DFT results

* HfCp(NMe2)3 adsorbed on α-quartz SiO2(0001) with 9.7 geminal silanols per nm², coverage 0.70 per nm², intact: rev-vdW-DF2//r²SCAN+rVV10 (remark: the same calculation in r2SCAN+rVV10 missed its lab check; at best metastable, as a reacted form is lower in r2SCAN+rVV10) energy of adsorption, negative when adsorption is favorable -0.66 eV
* Sn(NMe2)4 adsorbed on hydroxylated monoclinic HfO2(-111), with 2.3 terminal OH and 2.3 bridging OH per nm², coverage 0.76 per nm², intact: rev-vdW-DF2//r²SCAN+rVV10 (remark: not checked against measurements; at best metastable, as a reacted form is lower in r2SCAN+rVV10) energy of adsorption, negative when adsorption is favorable -1.77 eV
* aniline adsorbed on Si(111), with one CH3 on each top Si atom, coverage 0.87 per nm², intact: r²SCAN+rVV10 (remark: not checked against measurements) energy of adsorption, negative when adsorption is favorable -0.44 eV
* SiCl4 adsorbed on fluorinated α-Al2O3(0001), with 5.1 terminal F and 5.1 bridging F per nm², coverage 0.73 per nm², intact: r²SCAN+rVV10 (remark: not checked against measurements) energy of adsorption, negative when adsorption is favorable -0.40 eV
* CH3OH on Br-precovered Mo(110) (5.3 Br/nm²), 1.12 nm² cell: rev-vdW-DF2 (remark: this method missed its lab check on clean surfaces; the layer rearranges into a higher form than its reference, and a lower one may exist) E_ad (negative = bound) -0.66 eV, change in adsorption energy relative to the clean surface (positive = weaker binding) 0.18 eV
* TaBr3 adsorbed on the Si-terminated TaSi2(10-12) surface: rev-vdW-DF2 (remark: this method missed its lab check; the surface itself rearranges) E_ad (negative = bound) -4.66 eV, ΔE_f (vs. Ta(s), HBr(g), H2(g)) -4.51 eV
* N2H4* on Ru(0001) at an EtCp precoverage of 1.3 nm⁻², 1.59 nm² cell: optB88-vdW//rev-vdW-DF2 (remark: the same calculation in rev-vdW-DF2 missed its lab check on clean surfaces) E_ad (negative = bound) -1.41 eV
* adsorbed AlCl3 on an unsupported WSe2 monolayer, coverage 0.66 per nm², intact: RPBE-D3//r²SCAN+rVV10 (remark: not checked against measurements; counts from the monomer, though the vapour can be largely dimers) energy of adsorption, negative when adsorption is favorable -0.86 eV
* SiF4 on the TiN(111) surface passivated by a complete layer of NH where the next N layer would be, coverage 1.08 per nm², intact: r²SCAN+rVV10 (remark: not checked against measurements; an idealized termination) energy of adsorption, negative when adsorption is favorable -0.26 eV
* iPrOH adsorbed on bare amorphous InGaZnO4, coverage 0.86 per nm², intact: RPBE-D3//r²SCAN+rVV10 (remark: not checked against measurements; one small patch, and a learned potential made the glass) energy of adsorption, negative when adsorption is favorable -1.56 eV
* atomic F adsorbed on hydroxylated wurtzite ZnO(10-10), with 3.0 terminal OH, 3.0 bridging OH and 3.0 H2O per nm², coverage 0.75 per nm²: r²SCAN+rVV10 (remark: not checked against measurements; a self-trapped state could be lower; the gap nearly closes, so it's sensitive to the cell and method) energy of adsorption, negative when adsorption is favorable -2.02 eV, E(adsorbate/surface) − E(surface) − ½E(F2) -1.16 eV
* Hf(OMe)4 adsorbed on hydroxylated monoclinic ZrO2(-111), with 4.5 bridging OH per nm², coverage 0.75 per nm², intact: rev-vdW-DF2//r²SCAN+rVV10 (remark: not checked against measurements; counts from the monomer, though the vapour can be largely dimers; a bond of the surface opens) energy of adsorption, negative when adsorption is favorable -3.57 eV
* Ir(acac)3(ads) on Ir(211), acac: acetylacetonate: rev-vdW-DF2 (remark: this method missed its lab check) E_ad (negative = bound) -3.22 eV, formation energy relative to Ir(s), CH4(g), H2O(g) and H2(g) 14.06 eV
* SiF4 adsorbed on a free monolayer of h-BN, coverage 0.74 per nm², intact: rev-vdW-DF2//r²SCAN+rVV10 (remark: not checked against measurements) energy of adsorption, negative when adsorption is favorable -0.19 eV
* CH4 adsorbed on amorphous Si3N4 with 4.3 NH2 and 4.3 NH per nm², coverage 0.86 per nm², intact: r²SCAN+rVV10 (remark: not checked against measurements; one small patch, and a learned potential made the glass; the surface is metastable, as it has a lower form) energy of adsorption, negative when adsorption is favorable -0.20 eV
* H2O on the bare dimer-reconstructed (100) surface of diamond, (2×1) with symmetric dimers, coverage 0.99 per nm², intact: RPA+rSE@PBEsol//r²SCAN+rVV10 (remark: this method missed its lab check; at best metastable, as a reacted form is lower in r2SCAN+rVV10) energy of adsorption, negative when adsorption is favorable -0.24 eV